Simulation summary

With r²SCAN, we obtain for DyPdGe (space group No. 59) a mean Dy Bader volume of 16.3 Å3, a mean Pd Bader volume of 21.5 Å3 and a mean Ge Bader volume of 20.0 Å3.
With r²SCAN+rVV10, we obtain for NbSeS (space group No. 160) a mean Nb Bader volume of 13.2 Å3, a mean Se Bader volume of 25.9 Å3 and a mean S Bader volume of 23.8 Å3.
With r²SCAN, we obtain for Y2AgGa3 (space group No. 156) a mean Y Bader volume of 16.3 Å3, a mean Ag Bader volume of 23.9 Å3 and a mean Ga Bader volume of 22.9 Å3.
With r²SCAN, we obtain for Ti5PdZn6 (space group No. 71) a mean Ti Bader volume of 12.1 Å3, a mean Pd Bader volume of 19.2 Å3 and a mean Zn Bader volume of 17.0 Å3.